GGA-PBEsol predicts that LiScCr2O4 (Pmmm) (remark: doubtful: it includes the strain energy of another functional's geometry) has an E_f of -2.15 eV atom⁻¹. GGA-PBEsol gives rhombohedral Mn2BiSbO6 (R3, rhombohedral) an E_f of -1.49 eV atom⁻¹. DFT-LDA predicts that rhombohedral TaLi2SbO6 (R3, rhombohedral) (remark: doubtful: it includes the strain energy of another functional's geometry) has an E_f of -2.51 eV atom⁻¹. GGA-PBE gives rhombohedral AlInO3 (R3c, rhombohedral) (remark: doubtful: it includes the strain energy of another functional's geometry) an E_f of -2.24 eV atom⁻¹. When HfO2 (phase not stated) is measured, the formation enthalpy is -1094 kJ/mol. SevenNet-l3i5 (machine-learned potential) gives t-HfO2 an E_f of -3.50 eV atom⁻¹. GGA-PBEsol predicts that hexagonal W6BaO18 (P6mm, hexagonal) has an E_f of -2.34 eV atom⁻¹. PET-OMat-S (machine-learned potential) gives monoclinic AlInSc2N4 (P2/m, monoclinic) an E_f of -1.12 eV atom⁻¹. MACE-MPA-0 (machine-learned potential) predicts that B3AlN2Sb2 (P3m1) has an E_f of 0.17 eV atom⁻¹. GGA-PBE gives tetragonal SiZr2TiO8 (P-4m2, tetragonal) an E_f of -2.82 eV atom⁻¹. GGA-PBE predicts that rhombohedral ordered Mg0.5Zn0.5Se (R-3m, rhombohedral) has an E_f of -0.80 eV atom⁻¹. GGA-PBEsol gives tetragonal SnHfS4 (P-4m2, tetragonal) an E_f of -0.90 eV atom⁻¹. GGA-PBEsol gives Pb2TiHfO6 (Amm2) an E_f of -2.45 eV atom⁻¹. SevenNet-l3i5 (machine-learned potential) predicts that hexagonal PbGa2ZnO6 (P-6m2, hexagonal) has an E_f of -1.08 eV atom⁻¹. GGA-PBE predicts that tetragonal NbZrBa2O6 (P4/mmm, tetragonal) has an E_f of -3.06 eV atom⁻¹. MACE-MPA-0 (machine-learned potential) predicts that Ru2PtNiGe4 (Pm) has an E_f of -0.32 eV atom⁻¹. GGA-PBE gives Na2VAlO4 (C2/m) (spins ferromagnetic) an E_f of -2.26 eV atom⁻¹.